Simulation summary

HfMoGe (space group Pnma) was studied in rev-vdW-DF2, where its density of states N(E) averaged over approximately E$_{F}$ ± 0.4 eV equals 0.468 states/eV per atom.